According to PBEsol, InGa4P3Sb2 (space group R3m) (-1.5% biaxial strain in the (0001) plane) has a lowest optical phonon at the zone centre (negative if imaginary) of 35.27 cm⁻¹.

At the rVV10 level, Ta3V3Se4 (space group Amm2) shows a bulk modulus of 72 GPa.